Computed values

trigonal ordered AlSe0.75S0.25 (space group P3m1, trigonal) by PBE+D3(BJ) → lattice parameter a 3.684 Å, length of lattice vector c 16.12 Å, volumetric mass density 3.303 g/cm^3, average nearest-neighbor distance ⟨dNN⟩ 2.418 Å, distance from sulfur to the closest atom in its first coordination shell 2.352 Å, d_max from S to its first coordination shell 2.352 Å
monoclinic NbPtS2Se2 (space group P2/m, monoclinic) by LDA → lowest optical phonon frequency at Γ (imaginary shown as negative) -151.9 cm-1
trigonal Te (space group P3_121, trigonal), +3% uniaxial strain along [1-100] by PBE+D3(BJ) → avg. transverse strain εT -0.776 %
tetragonal BiSb5Tl6 (space group P-4m2, tetragonal), on the lattice of In6Sb5Bi by r²SCAN (remark: doubtful) → density of states N(E) averaged over approximately EF ± 0.4 eV 0.121 states/eV per atom
cubic GeN8Si4Zr (space group F-43m, cubic) by PET-MAD-S 1.6+D3(BJ) (machine-learned potential) → ΔEf -1.0 eV per atom
trigonal CoTaTi (space group P3m1, trigonal), on the lattice of TaCoMo by RPBE → magnetic moment 0.3 μB per atom
monoclinic CNa2O3 (space group C2/m, monoclinic) by PBE (remark: doubtful) → lowest optical phonon frequency at Γ (imaginary shown as negative) -81.83 cm-1
rhombohedral Pb5S5Se2Sn2 (space group R3m, rhombohedral) by PET-OMAD-S (machine-learned potential) → lowest optical phonon frequency at Γ (imaginary shown as negative) 24.97 cm-1